Simulation summary

crystal & method & remark & thermochemical threshold energy at 0 K [eV] \\
\hline
gas-phase dissociative electron attachment e⁻ + TaCl4(NEtMe) → TaCl4 + NEtMe⁻ & ωB97M-V//ωB97X-D3(BJ) & not checked against measurements & 2.60 \\
ionizing collision of an electron with a free NiBr molecule yielding Ni + Br⁺ + 2e & B2GP-PLYP-D3(BJ)//ωB97X-D3(BJ) & not checked against measurements; includes a large, rough spin-orbit shift & 15.05 \\
gas-phase dissociative ionization e⁻ + ZrMe2 → ZrMe + CH3⁺ + 2 e⁻ & r²SCAN-D4//ωB97X-D3(BJ) & not checked against measurements; a ground state's spin is unsure & 13.10 \\
the gas-phase ion-pair formation e⁻ + IrF5 → IrF4⁺ + F⁻ + e⁻ & CCSD(T)//ωB97X-D3(BJ) & not checked against measurements; a ground state's spin is unsure & 10.65 \\